Computed values

[r2SCAN] PdPtAl2 in Fm-3m, no. 225: magnetic moment per atom = 0.0 μB per atom
[r2SCAN+rVV10] Li2HgB2 in P63/mmc, no. 194: magnetic moment per atom = 0.0 μB per atom